First-principles data

O4TiV (I41md, #109) was studied in DFT-LDA (remark: doubtful: it includes the strain energy of another functional's geometry), where its energy of formation equals -3.24 eV per atom. Within optB88-vdW, Cl10Cs3RbTl2 (Pmm2, #25) is found to have a mean electron mass of 0.73 electron masses. A thin film exposing the (100) face of Rh8V (thickness ≈ 8 Å, indexed as {110} in the underlying cubic cell, Ni substituted for the outermost Rh) was studied in DFT (PBEsol), where its work function equals 4.61 eV. The point defect Zr_V (site 1 of 2) in C6NbTa3V2 (P4mm, #99) (substitution level 1/8) was studied in MACE-MPA-0 (machine-learned potential), where its substitution energy equals -1.34 eV. As3Ir4S4Sb (R3, #146) was studied in rSCAN (remark: doubtful: it includes the strain energy of another functional's geometry), where its energy of formation equals -0.65 eV per atom. A (100)-oriented surface of LaMn2NSi (Cmcm, #63) (3.8 Å thick film) was studied in DFT (PBEsol) (remark: not the ground state), where its surface energy equals 1.88 J/m². A sheet of MoTlOCl4 (C2) (2 layers) was studied in rVV10, where its largest spin moment on one atom equals 0.460 μB. Within DFT-LDA, a (001)-oriented surface of Pt8Ta (I4/mmm, #139) (3.9 Å thick film) is found to have a density of states within about 0.2 eV of the Fermi level of 1.020 states/eV per atom. Within BEEF-vdW, 6R-tantalum disulfide is found to have a density of states within about 0.4 eV of the Fermi level of 0.545 states/eV per atom. A (100)-oriented surface of Ag3SiTe4 (I-42m, #121) (9.2 Å thick film) was studied in DFT (r2SCAN) (remark: doubtful), where its density of states within about 0.2 eV of the Fermi level equals 0.245 states/eV per atom. Within hybrid DFT (HSE06), the (11-20) surface of SrIrZnSn (R3m) (4.4 Å film) (remark: doubtful: it includes the strain energy of another functional's geometry) is found to have a surface energy of 0.84 J/m². A (110)-oriented surface of zinc germanium nitride (I-42d, #122) (8.0 Å thick film) was studied in DFT (r2SCAN), where its computed smallest direct gap equals 1.719 eV. When bulk ZnGeN2 (orthorhombic, Pna21) is measured, the band gap is 3.3 eV (direct). Cs2I3BrF2 (I4mm) was studied in PBEsol+D3(BJ), where its hole mass (harmonic mean over directions) equals 1.589 m_e. The point defect La_Y in BiO6Y3 (R-3, #148) (substitution level 1/12) was studied in r2SCAN+rVV10 (remark: doubtful: it includes the strain energy of another functional's geometry), where its substitution energy equals 0.44 eV. Within DFT-LDA, a neutral S vacancy (next to 6 Pb) in MgPb3S4 (R-3m) (32-atom cell, from the pure elements) is found to have a defect formation energy of 2.25 eV. Within DFT (PBEsol), Hf3Zr3FeBi2 (P-62m) is found to have a bulk modulus of 117 GPa. SiW2 (P-31m, #162) was studied in PET-OMat-S (machine-learned potential), where its volume equals 18.0 Å³ per atom. A (10-11)-oriented surface of Be2MgP2 (P-3m1, #164) (14.0 Å thick film) was studied in PBEsol+D3(BJ), where its computed band gap equals 0.86 eV. Within PBEsol+DMFT, tetragonal rutile vanadium dioxide is found to have a largest lasting moment of a d shell in the paramagnet of 0.653 μB, a largest instantaneous moment of a d shell of 1.573 μB and a mass enhancement of the quasiparticles of 2.030. Mg3S4Se2Zn3 (Cm, #8) was studied in MACE-MPA-0 (machine-learned potential), where its shear modulus (Hill average) equals 22.83 GPa, its Young's modulus (Hill average) equals 60.43 GPa and its Poisson's ratio (Hill average) equals 0.324. GaMgRh (P31m, #157) was studied in DFT (r2SCAN), where its lattice constant a equals 6.446 Å and its lattice constant c equals 4.038 Å. Within HSE06+D3(BJ), the neutral point defect Zr_Sn (site 1 of 2) in S8Sn2TaZr (P2/m, #10) (24 atoms per supercell) is found to have a density of states within about 0.4 eV of the Fermi level of 0.218 states/eV per atom. Within optB88-vdW, a (010)-oriented surface of Ag2CdS3SiTe (Cm, #8) (11.8 Å thick film) (remark: doubtful: it includes the strain energy of another functional's geometry) is found to have a surface energy of 0.50 J/m². Within DFT (PBEsol), the neutral point defect O_i in Cu4La3P4 (Immm, #71) (33 atoms per supercell) is found to have a density of states within about 0.4 eV of the Fermi level of 0.336 states/eV per atom.